Relaxed structures from a DFT study of interstitial C near the interface of amorphous HfO2 on amorphous In3GaZn2O8

They can include metastable forms and reference structures, such as a clean host or a free molecule. Learned potentials proposed many of the starting structures, and made any amorphous part.

A periodic cell (CGa10Hf40In30O160Zn20, charge +2), relaxed in HSE06:
261
Lattice="11 0 0 0 11 0 0 0 26.6804" pbc="T T T"
In 1.758 9.198 0.274
O 5.198 10.921 0.528
Ga 0.922 4.106 0.706
O 3.461 8.072 0.723
In 9.6 1.845 0.859
O 4.743 5.067 0.918
O 10.628 5.438 0.921
C 6.032 4.97 1.082
Zn 5.32 1.852 1.152
O 0.23 7.894 1.194
O 8.662 7.027 1.411
Zn 6.944 7.731 1.644
O 7.612 9.624 1.551
In 9.753 9.519 1.739
In 1.998 0.968 1.88
O 0.766 2.654 1.927
O 2.019 5.127 1.946
In 4.743 9.463 1.932
O 0.782 10.257 1.87
O 6.527 4.91 2.232
In 3.656 6.436 2.324
In 8.856 5.245 2.418
Ga 0.691 6.471 2.373
O 9.291 0.496 2.51
O 3.687 2.135 2.457
O 9.223 3.243 2.482
Zn 7.258 0.282 2.556
O 6.486 2.136 2.697
O 5.349 7.57 2.806
O 3.114 10.393 2.909
Zn 2.901 3.732 3.243
O 2.053 7.396 3.261
O 5.724 10.525 3.58
Zn 5.687 3.572 3.726
O 10.477 5.981 3.651
In 1.504 9.296 3.72
O 10.245 9.105 3.846
Zn 4.233 0.758 3.883
Zn 8.101 2.417 3.936
In 0.009 3.251 3.916
O 4.386 4.974 3.921
O 0.687 1.206 4.305
O 7.922 5.694 4.277
In 9.94 0.089 4.577
In 9.257 7.393 4.715
O 1.754 3.95 4.763
In 5.76 6.62 4.77
O 7.974 0.634 4.924
O 7.283 8.112 4.853
O 9.44 3.319 5.258
O 6.794 3.16 5.435
In 6.601 9.904 5.402
O 3.497 1.315 5.522
O 3.824 6.988 5.707
Ga 8.033 4.611 5.793
O 1.829 9.375 5.76
In 2.649 5.25 6.136
In 1.535 1.081 6.26
O 6.377 5.533 6.415
O 4.73 9.735 6.404
O 10.627 0.026 6.559
O 9.902 7.951 6.573
Ga 3.317 8.525 6.557
In 7.605 1.456 6.885
Ga 4.265 0.441 6.976
Zn 5.485 3.613 6.962
Zn 0.319 9.173 7.03
O 9.014 5.258 7.234
O 7.452 10.395 7.229
O 5.591 1.614 7.42
O 1.055 5.481 7.426
O 3.83 4.33 7.52
In 10.639 3.968 7.774
O 2.724 0.301 7.937
O 0.837 2.241 7.905
Ga 9.175 6.977 7.918
O 9.051 2.366 7.986
Zn 6.303 6.086 8.222
O 2.756 8.134 8.26
In 10.239 0.578 8.574
O 7.574 7.505 8.717
O 6.338 4.112 8.827
Zn 1.473 6.696 8.948
O 0.455 9.783 8.894
In 7.046 9.629 9.093
O 10.424 6.978 9.277
Zn 2.12 1.924 9.367
Zn 5.46 1.337 9.465
In 4.279 4.475 9.587
In 2.577 9.785 9.565
O 5.055 10.409 9.561
O 7.331 1.298 9.731
O 9.024 10.049 9.748
In 8.009 3.36 9.776
O 10.008 4.237 9.8
O 3.988 2.454 9.879
O 5.243 6.437 9.854
O 2.63 5.669 10.254
Ga 10.492 8.797 10.274
O 10.407 1.226 10.507
O 1.302 8.047 10.74
O 2.299 0.459 10.755
Ga 9.792 5.915 10.797
In 6.983 7.038 11.025
O 1.637 2.978 11.173
O 8.004 5.269 11.176
In 3.738 7.19 11.159
O 6.641 9.051 11.152
In 8.522 0.593 11.272
O 9.165 7.668 11.314
O 3.571 9.165 11.514
Ga 5.169 10.129 11.527
In 10.605 3.034 11.616
Zn 0.736 0.386 11.847
O 8.516 2.713 11.795
In 3.552 1.92 11.923
O 4.034 4.081 12.086
In 2.015 4.79 12.116
O 10.773 9.7 12.102
O 5.421 0.887 12.203
O 10.858 5.231 12.178
O 5.379 6.756 12.554
In 1.282 8.327 12.813
Zn 8.04 4.217 12.921
O 8.031 10.69 13.02
In 9.094 8.798 13.085
O 10.824 1.518 13.163
O 2.582 6.606 13.179
Ga 4.958 5.099 13.27
O 2.62 1.022 13.572
O 5.19 9.861 13.662
O 6.376 4.099 13.791
O 10.668 7.49 13.874
O 1.225 3.944 13.956
Zn 5.858 8.058 13.988
O 7.712 7.72 14.081
Hf 6.354 0.417 14.205
Zn 3.367 10.373 14.331
O 9.182 4.612 14.432
Hf 10.96 5.585 14.391
Zn 9.787 0.757 14.71
Hf 1.195 2.042 14.692
O 2.215 8.772 14.676
O 4.307 5.304 15.006
O 5.206 1.931 15.089
O 8.072 0.454 15.382
Hf 3.132 6.995 15.352
O 0.492 10.975 15.399
Zn 8.277 6.72 15.572
O 10.445 2.463 15.668
O 4.883 7.986 15.679
Hf 5.824 3.902 15.762
O 1.476 5.932 15.841
O 2.462 2.403 16.239
O 5.861 10.767 16.183
O 9.997 5.956 16.273
O 3.114 10.727 16.291
O 7.48 2.808 16.384
Hf 9.243 3.873 16.444
O 6.951 5.449 16.395
Hf 1.363 9.746 16.66
Hf 4.337 1.223 16.833
O 7.631 7.938 17.074
Hf 5.805 8.942 17.207
Hf 7.777 0.919 17.307
O 4.683 3.406 17.344
O 2.506 7.836 17.307
O 10.799 8.296 17.384
O 0.121 4.122 17.619
Hf 0.631 6.42 17.66
O 9.462 10.683 17.669
Hf 1.997 3.323 17.925
O 9.238 2.078 18.249
O 8.617 4.655 18.235
O 5.938 1.271 18.312
Hf 9.04 8.809 18.345
Hf 7.068 6.029 18.358
O 5.292 7.397 18.435
O 4.48 9.901 18.546
O 7.217 10.027 18.529
O 1.288 10.673 18.472
O 3.359 1.902 18.67
O 2.157 5.191 18.734
O 0.886 2.127 19.133
Hf 10.471 0.561 19.228
Hf 3.575 8.151 19.339
Hf 5.242 3.002 19.406
Hf 10.034 3.68 19.438
O 5.978 4.826 19.373
O 10.67 5.885 19.531
O 8.334 7.196 19.516
O 1.471 7.727 19.769
Hf 2.487 0.655 20.041
O 10.024 9.48 20.002
Hf 5.912 10.704 20.033
O 6.81 2.422 20.503
O 3.597 6.582 20.64
O 4.506 1.03 20.706
O 9.816 1.941 20.709
O 8.713 4.51 20.75
Hf 1.504 5.791 20.659
O 2.707 9.703 20.762
O 5.086 9.058 20.935
O 0.633 0.179 21
O 0.482 3.993 21.044
O 4.259 3.697 21.093
Hf 9.302 6.355 21.14
Hf 0.692 9.063 21.218
O 7.33 10.648 21.408
O 2.297 1.915 21.667
O 0.107 6.977 21.918
Hf 0.33 2.121 22.04
Hf 7.48 3.467 21.976
Hf 4.381 5.481 22.134
O 8.029 7.622 22.131
O 6.382 5.205 22.392
Hf 4.14 2.132 22.564
O 2.29 5.652 22.577
Hf 3.9 9.194 22.569
Hf 8.175 9.549 22.722
O 10.198 9.397 22.828
O 1.979 8.545 22.864
O 4.197 0.081 23.127
O 8.825 5.36 23.085
O 6.172 2.366 23.237
O 8.853 2.61 23.29
O 4.793 7.392 23.281
O 4.043 4.037 23.561
O 0.596 0.674 23.729
Hf 7.214 6.593 23.725
O 0.439 3.235 23.783
Hf 1.431 6.853 23.899
O 7.204 8.626 24.305
O 8.621 10.917 24.288
O 3.168 1.89 24.489
Hf 9.759 4.177 24.479
Hf 7.466 1.722 24.698
Hf 10.519 10.248 24.696
O 6.177 0.117 24.866
O 10.925 5.922 24.889
O 3.809 9.299 24.869
O 5.636 5.749 25.073
Hf 1.189 1.921 25.237
O 2.896 6.318 25.232
Hf 4.208 0.275 25.271
O 0.625 8.501 25.286
O 8.372 6.261 25.429
O 8.129 3.486 25.535
Hf 4.05 4.097 25.491
Hf 4.518 7.517 25.461
O 5.247 2.604 26.05
Hf 7.271 9.906 26.11
O 10.868 0.583 26.21
O 10.675 3.154 26.193
O 2.265 3.545 26.243
Zn 7.128 4.949 26.189
O 9.286 9.119 26.219
Hf 10.003 7.084 26.361
O 2.457 0.291 26.509
O 7.919 0.934 26.627
O 6.004 8.295 26.658

A periodic cell (CGa10Hf40In30O160Zn20, charge +1, net moment 1 μB), relaxed in HSE06:
261
Lattice="11 0 0 0 11 0 0 0 26.6804" pbc="T T T"
In 1.816 9.211 0.237
O 4.448 5.59 0.293
O 4.148 0.135 0.565
O 3.539 8.154 0.618
Ga 0.823 4.129 0.724
In 9.679 1.876 0.886
O 10.466 5.537 0.892
C 6.259 9.194 0.871
O 7.229 10.024 1.01
Zn 4.862 1.849 1.101
O 0.375 7.86 1.14
O 7.022 5.604 1.649
In 9.933 9.439 1.778
O 0.9 10.326 1.752
O 0.518 2.71 1.944
O 1.941 5.101 1.922
In 3.694 6.427 2.022
In 4.495 9.579 2.132
O 8.795 7.698 2.311
O 9.214 0.337 2.38
O 6.343 2.282 2.428
Zn 5.971 4.163 2.357
In 8.938 5.307 2.39
Ga 0.758 6.499 2.389
Zn 7.246 0.456 2.504
In 1.732 1.058 2.463
O 3.488 2.203 2.543
Zn 6.931 7.511 2.587
O 9.083 3.23 2.749
O 5.073 7.656 3.049
O 2.174 7.391 3.179
O 3.03 10.472 3.314
Zn 3.008 3.878 3.384
O 4.617 4.999 3.44
O 5.755 10.716 3.549
O 10.6 5.875 3.665
Zn 4.318 0.994 3.935
Zn 7.702 2.541 3.966
In 10.933 3.546 4.038
In 1.615 9.139 4.008
O 10.483 9.21 3.962
O 0.627 1.39 4.316
O 7.973 5.66 4.292
In 9.927 0.172 4.56
In 9.234 7.469 4.56
O 7.151 8.087 4.69
In 5.503 6.521 4.841
O 7.964 0.699 4.854
O 1.823 3.978 4.856
In 6.575 9.902 5.369
O 3.479 1.388 5.569
O 7.028 3.109 5.686
O 9.758 3.695 5.704
Ga 8.061 4.685 5.881
O 3.712 6.848 5.898
O 1.844 9.088 6.033
In 1.519 1.283 6.305
In 2.515 5.181 6.391
O 6.274 5.478 6.392
O 4.709 9.681 6.412
O 10.683 0.092 6.549
O 9.784 7.973 6.495
Ga 3.382 8.411 6.797
In 7.616 1.434 6.926
Zn 5.468 3.548 6.937
Ga 4.228 0.404 6.962
Zn 0.198 9.188 7.034
O 7.464 10.363 7.182
O 5.571 1.54 7.429
O 8.723 5.339 7.506
O 3.794 4.178 7.591
O 0.921 5.557 7.569
In 10.489 3.999 7.735
O 2.68 0.332 7.909
Ga 9.086 7.096 7.919
O 0.827 2.335 7.969
O 9.042 2.299 8.092
Zn 6.476 5.98 8.222
In 10.29 0.59 8.606
O 2.998 8.085 8.585
O 7.495 7.614 8.722
O 6.334 4.011 8.832
O 0.479 9.758 8.911
Zn 1.352 6.694 9.101
In 7.017 9.714 9.105
O 10.32 7.05 9.283
Zn 2.074 2.059 9.44
Zn 5.418 1.33 9.462
In 2.58 9.941 9.543
In 4.337 4.434 9.63
O 4.939 10.408 9.578
O 7.282 1.179 9.75
O 9.041 10.051 9.746
In 8.007 3.32 9.795
O 9.993 4.246 9.828
O 5.34 6.35 9.799
O 3.974 2.439 9.932
O 2.679 5.665 10.247
Ga 10.467 8.798 10.306
O 10.419 1.238 10.541
In 3.784 7.361 10.685
O 2.267 0.531 10.785
Ga 9.755 5.929 10.798
O 1.208 7.923 10.775
In 6.978 7.078 11.057
O 6.555 9.078 11.123
O 1.628 3.032 11.204
O 7.974 5.285 11.175
In 8.542 0.581 11.281
O 9.121 7.684 11.354
O 3.47 9.163 11.544
In 10.599 3.07 11.641
Ga 5.093 10.141 11.561
O 8.494 2.706 11.797
Zn 0.726 0.395 11.893
In 3.548 1.952 11.973
O 4.031 4.085 12.101
In 2.033 4.854 12.107
O 10.791 9.699 12.107
O 5.401 0.897 12.218
O 10.854 5.268 12.172
O 5.24 6.819 12.467
In 1.317 8.323 12.813
Zn 8.085 4.258 12.918
O 8.024 10.667 13.014
In 9.108 8.799 13.128
O 10.791 1.534 13.177
Ga 4.971 5.158 13.22
O 2.275 6.5 13.426
O 2.599 1.013 13.582
O 5.164 9.862 13.629
O 6.4 4.169 13.743
O 1.207 3.919 13.941
O 10.655 7.562 13.938
Zn 5.803 8.043 13.937
O 7.662 7.683 14.018
Hf 6.36 0.4 14.185
O 9.255 4.648 14.406
Hf 0.059 5.645 14.383
Zn 3.366 10.374 14.35
Zn 9.783 0.755 14.721
Hf 1.181 2.054 14.69
O 2.229 8.78 14.698
O 5.239 1.947 15.038
O 4.346 5.318 14.98
O 8.082 0.39 15.385
Hf 3.125 6.961 15.361
O 0.488 10.973 15.382
Zn 8.309 6.729 15.514
O 10.432 2.444 15.695
Hf 5.867 3.902 15.708
O 4.882 7.986 15.652
O 1.517 5.86 15.925
O 5.825 10.753 16.12
O 2.486 2.43 16.206
O 7.53 2.792 16.328
O 10.028 5.979 16.269
O 3.105 10.76 16.298
Hf 9.262 3.912 16.409
O 7.033 5.417 16.36
Hf 1.363 9.744 16.626
Hf 4.364 1.244 16.787
O 7.67 7.939 17.029
Hf 5.837 8.943 17.163
Hf 7.827 0.917 17.296
O 4.754 3.403 17.305
O 2.54 7.839 17.295
O 10.818 8.299 17.379
O 0.111 4.104 17.615
Hf 0.631 6.423 17.674
O 9.526 10.661 17.667
Hf 1.978 3.307 17.895
O 5.967 1.265 18.25
O 8.62 4.606 18.241
O 9.235 2.028 18.301
Hf 7.083 6.01 18.324
Hf 9.052 8.79 18.33
O 5.329 7.36 18.365
O 4.54 9.867 18.522
O 7.259 10.031 18.457
O 1.315 10.629 18.459
O 3.381 1.907 18.626
O 2.215 5.159 18.684
O 0.882 2.092 19.096
Hf 10.504 0.528 19.235
Hf 3.589 8.116 19.219
Hf 5.267 2.978 19.375
Hf 10.033 3.64 19.426
O 6.023 4.803 19.378
O 8.381 7.136 19.444
O 10.692 5.85 19.5
O 1.49 7.67 19.67
Hf 2.574 0.607 19.991
Hf 6.028 10.758 20.022
O 10.002 9.442 20.068
O 6.833 2.345 20.452
Hf 1.582 5.748 20.584
O 3.662 6.61 20.59
O 4.555 1.025 20.667
O 2.832 9.634 20.659
O 9.851 1.903 20.756
O 8.782 4.439 20.833
O 0.737 0.136 20.942
O 0.555 3.985 20.944
O 5.309 9.134 20.954
O 4.343 3.665 21.094
Hf 9.367 6.315 21.104
Hf 0.827 9.039 21.143
O 7.588 10.752 21.229
O 2.363 1.926 21.568
O 0.198 6.917 21.86
Hf 0.425 2.152 21.96
Hf 7.426 3.409 21.96
O 8.169 7.696 21.958
Hf 4.468 5.478 22.091
O 6.486 5.199 22.35
Hf 8.538 9.614 22.439
O 2.353 5.559 22.461
Hf 4.074 9.102 22.51
Hf 4.136 2.141 22.581
O 2.13 8.469 22.756
O 10.543 9.346 22.785
O 4.161 0.049 23.055
O 8.914 5.55 23.121
O 4.971 7.285 23.142
O 6.077 2.358 23.214
O 0.61 0.811 23.555
O 8.55 2.796 23.559
O 4.125 4.101 23.592
Hf 7.282 6.751 23.609
O 0.296 3.285 23.699
Hf 1.412 6.804 23.701
O 7.338 8.847 23.987
O 8.958 10.811 24.109
O 3.196 1.922 24.542
Hf 9.639 4.252 24.537
Hf 10.925 10.265 24.638
O 4.116 9.117 24.712
O 0.008 5.859 24.849
O 5.935 5.982 25.016
O 2.922 6.25 24.971
Hf 4.003 0.087 25.148
O 6.088 0.321 25.136
Hf 1.104 2.029 25.127
Hf 7.028 2.271 25.058
O 0.692 8.313 25.173
O 8.454 6.652 25.45
Hf 3.894 4.212 25.54
Hf 4.502 7.316 25.502
Hf 7.714 10.171 25.532
O 1.978 10.681 25.452
O 8.018 3.909 25.781
O 10.864 0.764 26.12
O 5.361 2.938 26.178
O 10.623 3.281 26.169
Hf 10.223 7.162 26.179
O 2.183 3.512 26.276
O 9.521 9.232 26.274
O 8.104 1.156 26.371
Zn 7.099 5.472 26.441
O 6.291 8.523 26.473
